First-principles data

[GGA-PBEsol] TiSi₂C₃ (I-4m2, tetragonal), biaxial ε_∥ = -0.5%, (001) plane (remark: without LO-TO splitting): highest phonon wavenumber at q = 0 (without LO–TO splitting) = 830 1/cm
[GW (G0W0 from PBE)] rocksalt lithium chloride: theoretical E_gap = 8.96 eV; vs expt.: band gap 9.4 eV (rock salt, mostly low-temperature values)
[WC] TiWTaC (P-6m2, hexagonal): density of states within about 0.2 eV of the Fermi energy = 0.798 states/eV per atom
[PET-OMat-S (machine-learned potential)] half-Heusler LiCdN (F-43m, cubic): compression modulus = 106 GPa